DFT results

According to r²SCAN, MoAlGe [#153] has a DOS within ~0.4 eV of EF of 0.451 states/eV per atom.
At the LDA level, a neutral vacant tin site (next to 6 Ag and 3 Sc) in ScAgSn [#157] (simulation box of 27 atoms) shows a DOS within ~0.4 eV of EF of 0.415 states/eV per atom.
According to r²SCAN, MgCu2-type SrPt2 has a DOS within ~0.4 eV of EF of 0.529 states/eV per atom.
According to LDA, an aluminum substitutional on germanium (next to 5 Si, 2 Ta and 3 W) in TaWGe2Si2 [#38] (1 out of 12) has a DOS within ~0.4 eV of EF of 0.283 states/eV per atom.
At the GFN1-xTB (tight binding) level, an antimony substitutional on germanium in GeSi6C [#6] (1 out of 4) shows a DOS within ~0.4 eV of EF of 0.160 states/eV per atom.
At the GGA-PBE level, TaNbCN [R3m] shows a DOS within ~0.4 eV of EF of 0.300 states/eV per atom.
At the GGA-PBE level, a bismuth substitutional on tungsten in TaWMoN3 [#146] (doped at 1 in 4, biaxially strained by +0.75% in the (0001) plane) shows a DOS within ~0.4 eV of EF of 0.438 states/eV per atom.
At the MS2 level, a tantalum substitutional on tungsten (site 1 of 2) in TiW4Ru5 [#123] (Ta doping level: 25%) shows a DOS within ~0.4 eV of EF of 0.860 states/eV per atom.